DFT results

Q: What does r²SCAN give for AlNa2F6 (space group P2_1/c)?
A: The net magnetic moment is 0.11 μB/atom.

Q: What does r²SCAN give for Cs2(AsF6)F2 (space group C2/m)?
A: The net magnetic moment is 0.09 μB/atom.

Task: estimate the r²SCAN result for CuNi2CoSc4 (space group R-3m).
Answer: net magnetic moment 0.00 μB/atom

Q: What does r²SCAN give for SnCoSc (space group P4/nmm)?
A: The net magnetic moment is 0.00 μB/atom.

Q: What does r²SCAN give for Ga4Cr2Hf (space group I4/mmm)?
A: The net magnetic moment is 0.00 μB/atom.

Q: What does r²SCAN+U give for CdMnC2O6 (space group R-3)?
A: The net magnetic moment is 0.00 μB/atom.

Q: What does r²SCAN+rVV10 give for Sr4Ba2Sb3F2 (space group I4/mmm)?
A: The net magnetic moment is 0.00 μB/atom.

Task: estimate the r²SCAN result for KGdSe2O8 (space group P-3m1).
Answer: net magnetic moment 0.58 μB/atom

Task: estimate the r²SCAN+U result for Mn2FeTi3P6O24 (space group R3).
Answer: net magnetic moment 0.39 μB/atom

Q: What does r²SCAN+U give for Mo2TiBa3O9 (space group C2)?
A: The net magnetic moment is 0.00 μB/atom.

Q: What does r²SCAN give for VTiNiS4 (space group Cm)?
A: The net magnetic moment is 0.00 μB/atom.

Task: estimate the r²SCAN result for IrNi2Co (space group P2/m).
Answer: net magnetic moment 0.96 μB/atom

Q: What does r²SCAN+rVV10 give for elpasolite GdKCs2Cl6?
A: The net magnetic moment is 0.70 μB/atom.

Task: estimate the r²SCAN+U result for Mn2V3WP6O24 (space group P1).
Answer: net magnetic moment 0.00 μB/atom

Q: What does r²SCAN give for U2CuLiO2Se2 (space group P-4m2)?
A: The net magnetic moment is 0.00 μB/atom.

Q: What does r²SCAN+rVV10 give for HgCu2I5 (space group P1)?
A: The net magnetic moment is 0.00 μB/atom.